fluorinated w-ZnO(10-10) (11.9 F/nm²), reaction Zn(acnac)* + F* + Hacnac(g) → Zn(acnac)2* + HF(g) (acnac = 4-iminopent-2-en-2-olate) at a top Zn atom (originally bonded to 4 F and 1 O), 1.34 nm² cell | ωB97M-V//r2SCAN+rVV10 (remark: not checked against measurements; the surface is metastable, as it has a lower form) | reaction energy of ligand uptake: -0.67 eV
Ru(cymene) adsorbed on Ru(10-15) precovered with 8.9 O per nm², 1.69 nm² cell, cymene: p-cymene | rev-vdW-DF2 (remark: the layer has a lower arrangement that the search missed; the search may have missed a lower arrangement of the layer) | net atoms-in-molecules (AIM) charge of the adsorbate: 0.59 e | change in work function due to adsorption: -0.88 eV | maximum harmonic vibrational wavenumber of the adsorbate: 3112 cm^-1
HF<sub>2</sub>⁻-induced rupture of the Si–H bond of SiH<sub>2</sub>(OH)-H in aqueous media, 3 further explicit waters, etchant at 1 mol/L, associative path | ωB97M-V/C-PCM//B3LYP-D4 (remark: this method missed its lab check) | ΔG‡ at 25 °C (maximum rise in G from the reactants or any prior minimum): 52.2 kJ/mol | log10 k (Eyring, per bond, k in s⁻¹, 25 °C, 1 M etchant): 3.7
gas-phase dissociation RhCp(C2H4) → RhCp + C2H4 | CCSD(T)//ωB97X-D3(BJ) (remark: not checked against measurements; some of this molecule's thresholds have a large triples correction) | energy required to break the bond at T = 0 K: 2.01 eV